Formula, System, Functional, Remark, Overall charge on the molecule by Bader partitioning [e], Bond length of the molecule [Å], Largest single-atom displacement of the glass network [Å], Distortion energy of the glass matrix [eV]
a-Y₂Si₂O₇, "one H2 molecule, at one cell's bottleneck, in a ring of 3 Y, 3 Si and 6 O atoms, centred 1.97 Å from the nearest atom of the undisturbed glass, closest contact H to O 1.90 Å, at the transition state", r2SCAN+rVV10, a learned potential made the glass, -0.02, 0.740, 0.24, 0.26
a-GeS₂, "one HCl molecule, at one cell's lowest site, centred 3.56 Å from the nearest atom of the undisturbed glass, closest contact H to S 2.37 Å, at rest", r2SCAN+rVV10, "a learned potential made the glass; for the intact gas, which may also react with the glass", -0.04, 1.301, 0.06, 0.01